With HSEsol, we obtain for Cr3Co (space group Pm-3n, no. 223) a net magnetic moment of 0.74 μB per atom.

Calculations on Nb3WC2N2 (space group P3m1, no. 156) with PET-OMat-S (machine-learned potential) yield a volume of 10.9 Å³ per atom.

With SevenNet-l3i5 (machine-learned potential), we obtain for Ba2Zn2GeSn (space group P-6m2, no. 187) a lowest optical phonon at the zone centre (negative if imaginary) of 45.56 cm⁻¹.

Calculations on fluorine (space group R-3m, no. 166) (at 6 GPa) with vdW-DF2 yield a volume of 11.1 Å³ per atom.